Calculated properties

| crystal | system | method | remark | initial-state ΔEB(Cd 3d) w.r.t. perfect crystal (avg. of 2 atoms at r = 4.9 Å from defect center, lower-valued of 2 site types at this r) [eV] | mean Cd 3d BE shift vs. defect-free bulk in the initial-state approximation (2 atoms 4.9 Å from the defect centre, higher-valued of 2 groups at this distance) [eV] | Te 3d initial-state CLS (binding-energy scale, perfect-crystal reference) of one atom at a distance of 5.5 Å from the defect centre [eV] |
|---|---|---|---|---|---|---|
| zinc blende cadmium telluride | In_{Cd}–v_{Te}, defect charge of -1 | r²SCAN | such values missed their lab check, which had only other elements | -0.29 | -0.20 | -0.38 |